DFT results

Task: estimate the DFT-PBEsol result for rhombohedral Pd₃Pt₂Ni₃ in R3m, rhombohedral (pressurized to 8 GPa).
Answer: cell parameter a 2.661 Å, c-axis lattice parameter 50.55 Å, mass per unit volume 14.23 g/cc, nearest-neighbor distance averaged over all atoms 2.567 Å, shortest bond length from Pt to its first coordination sphere 2.559 Å and longest Pt bond length in the first coordination shell 2.771 Å

Task: estimate the DFT-r2SCAN result for tetragonal Nb₂Si₃C₅ in I-4m2, tetragonal ((001) biaxial strain, ε = -3.6%).
Answer: cell parameter a 3.080 Å, c-axis lattice parameter 23.94 Å, mass per unit volume 4.827 g/cc, nearest-neighbor distance averaged over all atoms 1.924 Å, shortest bond length from C to its first coordination sphere 1.871 Å and longest C bond length in the first coordination shell 2.087 Å